Simulation summary

We ran DFT (r2SCAN) on AgRuTeO6 (P-31c) and found that its r.m.s. amplitude of thermal vibration of O along the c-axis at T = 298 K is 0.104 Å and its rms displacement of O perpendicular to c at 298 K is 0.089 Å.
We ran DFT (r2SCAN) on RbFe2S3 (Cmcm) and found that its S a-axis RMS displacement at 298 K is 0.138 Å, its u_rms(S) along b at 298 K is 0.163 Å and its r.m.s. amplitude of thermal vibration of S along the c-axis at T = 298 K is 0.116 Å.